formula; functional; remark; average DOS within approximately ±0.2 eV of the Fermi level [states/eV per atom]; mean Fermi velocity ⟨vF⟩ [10⁵ m/s]; spin polarization near the Fermi level [%]; maximum atom-resolved spin moment [μ_B]; observed
L12-ordered CoPt3; r²SCAN+rVV10; doubtful: the run may have ended in a false, metastable or unconverged electronic or spin state; 1.363; 3.086; -53.74; 2.245; ordered moment = 1.64 μB (Cu3Au type, for Co, atomically ordered)